Computed values

| Compound | Case | Functional | Remark | Bader net atomic charge of the reacting W at the saddle point [e] | Bader net atomic charge of the reacting C at the saddle point [e] | Bader net atomic charge of the reacting H at the saddle point [e] |
|---|---|---|---|---|---|---|
| clean (110) facet of W | reaction Hf(NMe2)4 → C8H23HfN4* + H* (by C-H scission; Hf(NMe2)4 = tetrakis(dimethylamido)hafnium) at a full inhibitor layer of p-toluidine (bound by toluidine → C7H8N* + ½ H2; 2.0 per nm²), 1.48 nm² cell | r²SCAN+rVV10 | an unconfirmed saddle; the inhibitors move aside, over an unknown barrier | 0.23 | 0.17 | -0.21 |